DFT results

- Ca$_3$MnRhO$_6$ (space group C2/c): PBE+U volume per atom 12 Å^3/atom